DFT results

When B3O3N (Pmc21) is calculated with r²SCAN, the net magnetic moment μ is 0.00 μB per atom.